Simulation summary

Formula, Case, Functional, Remark, Mean bond length of N bound to 4 cations (inside the film) [Å], Mean Bader charge of N bound to 4 cations (inside the film) [e]
Pca2_1 Hf0.5Zr0.5O2 (011) slab in vacuum (8 cation layers), "polar axis c, Hf and Zr in alternate planes, with 1 × (O replaced by N on the positive face and H⁺ added on the negative face) per 37 Å² cell", r2SCAN+rVV10, not checked against measurements, 2.13, -1.62